* Nb8CuNi3 [C2/m]: MACE-MPA-0 (machine-learned potential) bulk modulus B_0 181 GPa